adsorbed HCOO on the (111) surface of rhodium (cell cross-section 1.01 nm^2) was studied in RPBE//rev-vdW-DF2, where its E$_f$/adsorbate (mean) at 8.9 per nm², gas references H$_2$O, CH$_4$ and H$_2$ equals 2.69 eV and its E$_f$/adsorbate (mean) at 9.9 per nm², gas references H$_2$O, CH$_4$ and H$_2$ equals 2.99 eV.
Within r2SCAN+rVV10, interstitial Cl in 2H-MoTe2 (P63/mmc) is found to have a net atomic charge of Cl from Bader analysis, defect charge state +1 of -0.55 e and a net atomic charge of Cl from Bader analysis, defect charge state -1 of -0.67 e.
Within rev-vdW-DF2, AlCl$_2$(ads) → AlCl(ads) + Cl(ads) on Al-terminated Al$_3$Ta(110) (remark: this method missed its lab check; the top lies below the separated reactants or products) is found to have a forward activation barrier from the adsorbed reactant of 0.49 eV.
Within r2SCAN meta-GGA, an O atom (bonded to 3 Ga; 2.83 Å from the defect) at interstitial H (charge -1; as H on metal; nearest metals Ga at 1.5 Å, Ga at 2.7 Å, Ga at 2.9 Å, Ga at 3.1 Å and Ga at 3.4 Å) in amorphous Ga2O3 (remark: such values missed their lab check; a learned potential made the glass; usually not the lowest form at this charge) is found to have an electric quadrupole coupling constant C_Q of the O-17 nucleus of 5.63 MHz and an EFG asymmetry parameter η of 0.33.
Within r2SCAN+rVV10//rev-vdW-DF2, the reaction 2 Rh(C2H4)2Cp(g) + 9 AlH3(N(CH3)3)(g) → Rh2Al9(s) + 2 CpH(g) + 9 N(CH3)3(g) + 4 C2H4(g) + 25/2 H2(g) (remark: this method missed its lab check, putting depositions too far uphill) is found to have an electronic energy of reaction of -4.33 eV, a Δ$_r$G at 200 °C, p$_i$ = 1 bar for every gas of -14.84 eV, a Δ$_r$G at 300 °C, p$_i$ = 1 bar for every gas of -16.90 eV and a Δ$_r$G at 400 °C, p$_i$ = 1 bar for every gas of -18.96 eV.
An ordered monolayer of the thiol C11H24S (R-SH → RS* + H*, R = undecyl, H* on a surface anion) on TiO$_2$ (anatase, (101) surface, no adsorbates) (2-molecule cell, 5.17 molecules/nm²) was studied in r2SCAN+rVV10 on rev-vdW-DF2 geometries (remark: not checked against measurements; protons moved, so the layer isn't quite the equation's product), where its reaction energy per molecule relative to the uncoated surface and gas-phase molecules (negative = favorable) equals -1.73 eV.
a single Ru adatom at a B step (with a triangular microfacet), with W in every third site of its edge, of Ru(0001) was studied in transition-state theory on r2SCAN+rVV10 with PBEsol's prefactor (remark: this method missed its lab check on barriers; the slab's magnetism may be an artefact; the added element's arrangement is assumed; the prefactor is assumed, and may be tenfold off), where its Γ$_{ex}$ per path for step descent at 25 °C equals 0.024 s⁻¹, its Γ$_{ex}$ per path for step descent at 100 °C equals 17 s⁻¹, its Γ$_{ex}$ per path for step descent at 250 °C equals 31000 s⁻¹ and its Γ$_{ex}$ per path for step descent at 400 °C equals 1.9e+06 s⁻¹.
Within HSE06 + Boltzmann transport with a constant mean free path, C14 Laves phase YRe$_2$ (geometry optimized at the r²SCAN level) (remark: not checked against measurements) is found to have an orbital contribution to the transverse MR ratio (3-axis avg., B·λ = 100 T·nm) of 1.9 %, an orbital contribution to the transverse MR ratio (3-axis avg., B·λ = 1000 T·nm) of 46 %, an orbital LMR at B × MFP = 100 T nm (mean of three axes) of 0.77 % and an orbital LMR at B × MFP = 1000 T nm (mean of three axes) of 10 %.
Within DFT (PBEsol), a 6-atom Ta cluster on W(110) (lowest form found, unreacted with the surface) (remark: the same calculation in r2SCAN+rVV10 missed its lab check) is found to have an island binding energy per atom with respect to well-separated adatoms (> 0 if bound) of 0.68 eV, a ΔE for detaching one adatom to infinite separation on the surface of 1.12 eV, an E$_{form}$ per atom (vs. bulk metal) of 0.31 eV, an average energy per atom needed to remove all atoms of the cluster from the surface to vacuum as free atoms of 8.62 eV, an energy to split into supported clusters of 4 and 2 atoms of 1.25 eV and an energy to split into supported clusters of 3 and 3 atoms of 1.35 eV.
Within RPBE//r2SCAN+rVV10, the reaction SiH4(g) → SiH3* + H* (dissociative adsorption; SiH3 goes to the Si rest atom and H to the Si adatom) at an adatom and the nearest rest atom (bare Si and bare Si) on 2×2 adatom structure of clean Si(111) (periodic surface cell, 1.54 nm²) (remark: r2SCAN+rVV10 missed its lab check on barriers) is found to have an E$_a$ from the adsorbed state of 0.74 eV, a transition state energy with respect to the isolated reactants of 0.87 eV, a reverse barrier of 2.21 eV and an effective energy barrier (largest climb from any state to any later state on the path) of 0.87 eV.
Within transition-state theory on rev-vdW-DF2//r2SCAN+rVV10, the reaction [C5H7O2]* + HfCpCl3 → Cl* + [C5H7O2]Hf(C5H5)Cl2 (HfCpCl3 = trichloro(cyclopentadienyl)hafnium) at a full inhibitor layer of acetylacetone (enol) (bound by Hacac + NH2* → C5H7O2* + NH3; 3.4 per nm²), less one molecule per cell, on NH$_2$/NH-terminated amorphous Si$_3$N$_4$ (4.3 NH$_2$/nm², 4.3 NH/nm²) (in-plane cell area 1.16 nm², pressure of the gas 10 Pa) (remark: not checked against measurements; its edge-sharing tetrahedra may be unusually reactive; one patch of a glass that a learned potential made; the slab has a lower form; with estimated vibrations) is found to have a base-10 logarithm of the unimolecular rate constant from the adsorbed state in s⁻¹ at 250 °C of -9.6.
the gas-phase ion-pair formation e⁻ + Hf(NMe2)3(OiPr) → Hf(NMe2)3⁺ + OiPr⁻ + e⁻ was studied in B2GP-PLYP-D3(BJ)//ωB97X-D3(BJ) (remark: not checked against measurements), where its 0 K thermochemical threshold energy equals 8.88 eV.
An interstitial H atom adjacent to an interstitial H atom in 4H-SiC (M$_{tot}$ = 1 μ_B at q = -1, M$_{tot}$ = 0 μ_B at q = -2) was studied in DD-r2SCAN (remark: one charge is never the lowest (negative U); the pair isn't bound at some charges), where its E(−/2−) - E$_{VBM}$ equals 1.68 eV and its E$_{CBM}$ - E(−/2−) equals 1.82 eV.
Within harmonic transition-state theory on r2SCAN+rVV10//rev-vdW-DF2, the dissociation of adsorbed AlHCl into adsorbed AlH and Cl on Co(0001) (remark: the same calculation in rev-vdW-DF2 missed its lab check on barriers; the saddle is mainly another motion than the bond's breaking) is found to have a log10 of the forward rate constant in s⁻¹ at 200 °C of 11.6, a log10 of the forward rate constant in s⁻¹ at 300 °C of 11.7, a log10 of the forward rate constant in s⁻¹ at 400 °C of 11.8 and a 300 °C reverse rate constant per site at unit coverages, log10(k/s⁻¹) of 8.9.
The etch step (*Ge)(*GeH)2GeH + HBr(g) → (*Ge)(*GeH)GeHBr + *GeH2 (HBr breaking the Ge-Ge chain bond) on Ge(110) with a monolayer of H (one on each outermost Ge atom) (supercell cross-section 1.36 nm²) was studied in transition-state theory on r2SCAN+rVV10 (remark: this method missed its lab check on barriers), where its log10 reaction rate (s⁻¹ per free site, from gas, 1 Torr, 25 °C) equals -22.5, its log10 reaction rate (s⁻¹ per free site, from gas, 1 Torr, 250 °C) equals -11.4, its log10 reaction rate (s⁻¹ per free site, from gas, 1 Torr, 600 °C) equals -5.4, its log10 of the rate constant in s⁻¹ for reaction from the adsorbed state at 25 °C equals -15.5 and its log10 of the rate constant in s⁻¹ for reaction from the adsorbed state at 250 °C equals -3.6.
A Hf atom (bonded to 7 O at 2.02 to 2.22 Å; 3.3 Å into the monoclinic HfO2(010) from the electrode's outer plane) in a stack of monoclinic HfO$_2$(010) film with W(110) top and bottom electrodes and 5.6 × 10¹⁴ cm⁻² of extra oxygen was studied in r2SCAN ΔSCF (remark: atoms' shifts narrowly missed their lab check; one small model of the interface; a final state screened by an electron from the metal, up to 1 eV under the poorly screened one; the oxide's binding energies are probably too high), where its Hf 4f BE shift vs. HfF$_4$(g) (solid from E$_F$, gas from E$_{vac}$) equals -8.80 eV.
Within HSE06 on r2SCAN geometries, an O atom (bonded to 2 In, 1 Ga and 1 Zn at 1.86 to 2.19 Å) in a-InGaZnO$_4$ (low density, 5.24 g/cc) (quenched sample no. 5, free of defects) (remark: such values missed their lab check; a learned potential made the glass) is found to have an electric quadrupole coupling constant C_Q of the O-17 nucleus of 3.27 MHz.
a slab model of the orthorhombic Pca21 ZrO$_2$ (101) surface (free-standing, 8 cation layers) (slab at +3% equibiaxial strain, polar axis along [001], coverage of 1 OH⁻ (positive face) and 1 H⁺ (negative face) per 39 Å²) was studied in one-shot HSE06 on r2SCAN+rVV10 orbitals and geometries (remark: this method missed its lab check; sensitive to the arrangement of H; the k-mesh can miss a band edge), where its depth of the bulk valence band maximum below the vacuum level of the positive polar face equals 8.18 eV and its ionisation energy from the bulk band edge (polarisation's negative face) equals 6.62 eV.
Within r2SCAN with semicore states, an O atom (bonded to 1 In and 2 Zn at 1.90 to 1.98 Å) in amorphous phase of In-Ga-Zn-O with 4:2:3 cation stoichiometry (quenched sample no. 2, free of defects) (remark: such values missed their lab check; a learned potential made the glass) is found to have an electric quadrupole coupling constant C_Q of the O-17 nucleus of 4.95 MHz.
Within PBE0-D3(BJ), the gas-phase reaction YCp3(NCMe) → YCp3 + MeCN (NCMe: acetonitrile) (remark: not checked against measurements) is found to have a bond dissociation enthalpy, ΔH_298 of 60.7 kJ/mol and a reaction entropy at 298 K and 1 bar of 139 J/(mol K).
Within transition-state theory on r2SCAN+rVV10 (no better than guessing on published processes), the initial uptake of tetrakis(dimethylamido)hafnium after the inhibitor trimethoxy(phenyl)silane (100 Pa; a layer with a one-molecule gap in each cell wherever it stays) on clean W(110) vs. a-Si$_3$N$_4$ bearing 4.3 NH$_2$/nm² and 4.3 NH/nm² (precursor gas at 10 Pa) (remark: this method missed its lab check on sticking probabilities; first steps on ideal surfaces, not a film's selectivity; one patch of a glass that a learned potential made; the slab has a lower form; this approach missed its lab check on selectivity; uptake on W(110) may be too high) is found to have a decadic logarithm of the uptake rate ratio r(W(110))/r(Si$_3$N$_4$) at 150 °C of 0.8, a decadic logarithm of the uptake rate ratio r(W(110))/r(Si$_3$N$_4$) at 250 °C of 2.3 and a decadic logarithm of the uptake rate ratio r(W(110))/r(Si$_3$N$_4$) at 350 °C of 3.5.
Within detailed balance with unit sticking on optB88-vdW//rev-vdW-DF2, the C$_2$H$_6$/Cu(111) adsorption system (remark: the same calculation in rev-vdW-DF2 missed its lab check on binding energies) is found to have a desorption rate constant at 200 °C, log10(k/s⁻¹) of 11.1, a desorption rate constant at 300 °C, log10(k/s⁻¹) of 11.4 and a desorption rate constant at 400 °C, log10(k/s⁻¹) of 11.6.
Within r2SCAN-D4/SMD//B3LYP-D4 with 12 explicit outer waters, the equilibrium in water between reactants [Cu(H$_2$O)$_4$]⁺ + C$_3$H$_3$NS and products [Cu(C$_3$H$_3$NS)(H$_2$O)$_3$]⁺ + H$_2$O (ligand, in any protonation state: thiazole) (remark: the same calculation in ωB97M-V/SMD missed its lab check; the method's mean absolute error on like measurements is 1.9 log units) is found to have a log10 of the stability constant at 25 °C of 6.8.
adsorbed O$_2$ on clean Pnma NiSi(010), with b the shortest cell edge (adsorbed without dissociation, 0.89/nm²) was studied in r2SCAN+rVV10 (remark: not checked against measurements; the thin slab distorts; the surface is metastable, as it has a lower form; at best metastable, as a reacted form is lower in r2SCAN+rVV10), where its adsorption energy E$_{ads}$ (negative = exothermic) equals -3.37 eV.
a N$_2$_i molecule in a-In-Ga-Zn-O at an In:Ga:Zn atomic ratio of 1:1:2 (q = 0, N$_2$ molecule with no N–metal bonds) was studied in r2SCAN meta-GGA (remark: a learned potential made the glass), where its N–N bond length equals 1.096 Å, its harmonic wavenumber of the highest localised defect vibration (host immobilised) equals 2368 cm⁻¹ and its average Bader charge of those N atoms equals -0.04 e.
the asymmetric 48.2° grain boundary (5 -7 1)/(-1 -1 1) (Σ15) in L12 Al3Li was studied in r2SCAN + Landauer transport (remark: this method missed its lab check on pure metals' clean boundaries; a form of nearly equal energy has another resistance), where its specific resistance equals 0.726 fΩ m², its mean electron reflection probability for incidence from the (5 $\bar{7}$ 1) grain equals 41.0 %, its mean electron reflection probability for incidence from the ($\bar{1}$ $\bar{1}$ 1) grain equals 38.9 % and its Landauer conductance divided by cross-sectional area equals 0.5499 ×10¹⁵ S/m².
epsilon-Au$_3$In (in the setting with a < b) was studied in r2SCAN with spin–orbit coupling (remark: not checked against measurements), where its square of the intraband plasma energy along the a axis equals 74.0 eV², its bb component of the squared intraband plasma frequency, (ħω_p,bb)² equals 58.1 eV² and its c-axis Drude plasma energy squared equals 53.2 eV².
polar orthorhombic (Pca21) ZrO2 with uncompensated vacancies on 1.56% of the O sites ((111) film at +2% biaxial strain, Zr32O63 cell, single domain, axis 1 the long one and 3 along the polarization as counted from fluorite) was studied in DFT (PBEsol) (remark: not checked against measurements), where its piezoelectric stress coefficient e$_{33}$ equals -1.70 C/m², its piezoelectric stress coefficient e$_{31}$ equals -2.21 C/m², its piezoelectric stress coefficient e$_{32}$ equals -1.99 C/m², its piezoelectric stress coefficient e$_{15}$ equals -0.37 C/m² and its piezoelectric stress coefficient e$_{24}$ equals 0.81 C/m².
Within r2SCAN on r2SCAN+rVV10 geometries, an Al atom (bonded to 2 C and 2 Cl; one of 2 alike) of gaseous chlorodimethylaluminium dimer ([AlMe2Cl]2) (molecule in isolation) is found to have a ground-state QTAIM charge of Al of 2.29 e and a net Bader charge of the core-ionized aluminum atom, core-hole charge included of 2.33 e.
Within a collision-limit estimate on ωB97M(2)//PBE0-D3(BJ), the gas-phase reaction Sc(OtBu)3 → Sc(OtBu)2 + OtBu (remark: not checked against measurements) is found to have a log10 of an upper bound on the high-pressure rate constant in s⁻¹ at 200 °C of -34.3, a log10 of an upper bound on the high-pressure rate constant in s⁻¹ at 300 °C of -25.0 and a log10 of an upper bound on the high-pressure rate constant in s⁻¹ at 400 °C of -18.5.
the gas-phase dissociation Ga(O)Me → GaMe + O was studied in B2GP-PLYP-D3(BJ)//ωB97X-D3(BJ) (remark: not checked against measurements), where its BDE(0 K) equals 4.48 eV.
Within r2SCAN+rVV10//rev-vdW-DF2, the reaction AlH(CH3)2F* + IrF5* → Al(CH3)2F* + IrHF5* on Al/Ir-terminated IrAl(110) (remark: the same calculation in rev-vdW-DF2 missed its lab check; a bond is so stretched that an adsorbate may be little more than its pieces; only an estimate, as no saddle converged; the top lies below the separated reactants or products) is found to have an E$_{TS}$ − E$_{IS}$, with the reactants adsorbed separately as the initial state of 0.74 eV.